BEEF-vdW predicts that ordered La3PSe1.5S0.5 (No. 5) (remark: doubtful: it includes the strain energy of another functional's geometry) has an alloy formation enthalpy from the Immm parent compounds La3PSe2 and La3PS2 of 3.021 meV per atom. vdW-DF-C09 predicts that La6P2SeS3 (C2) (remark: doubtful: it includes the strain energy of another functional's geometry) has an alloy formation enthalpy from the Immm parent compounds La3PSe2 and La3PS2 of 3.238 meV per atom.